Crystal; Space group; Theory; Lattice parameter along the a axis [Å]; Cell parameter along the c axis [Å]
CSi5; P3m1; DFT (PBE); 3.609; 9.020